DFT results

| Formula | Space group | Case | Method | Remark | Result |
|---|---|---|---|---|---|
| PrCr2Si2C | P4/mmm | - | Meep, on r²SCAN | - | wire-grid ER (365 nm) 30.8 dB; transmittance of the wire-grid polarizer at 365 nm 65 % |
| Sc5MgOs4 | R-3m | - | Meep, on r²SCAN | - | wire-grid ER (365 nm) 39.3 dB; transmittance of the wire-grid polarizer at 365 nm 63 % |
| PrTa2Si2C | P4/mmm | - | Meep, on r²SCAN | - | wire-grid ER (365 nm) 34.4 dB; transmittance of the wire-grid polarizer at 365 nm 64 % |
| AgRh2Ir3Sb4Te2Se6 | P-3 | gap: HSE06, wavelength: 365, period: 100, width: 30, height: 150 | Meep, on r²SCAN+rVV10 | - | wire-grid ER (365 nm) 43.7 dB; transmittance of the wire-grid polarizer at 365 nm 61 % |
| Sr3AuSi5 | P-62m | gap: HSE06, wavelength: 365, period: 100, width: 30, height: 150 | an index that was given by hand | with an index that was given by hand | wire-grid ER (365 nm) 29.5 dB; transmittance of the wire-grid polarizer at 365 nm 66 %; film RI at 365 nm 2.48; Im(ñ) of the film at 365 nm 2.65 |
| PrRe2SiC | Cmcm | - | Meep, on r²SCAN | - | wire-grid ER (365 nm) 30.0 dB; transmittance of the wire-grid polarizer at 365 nm 65 % |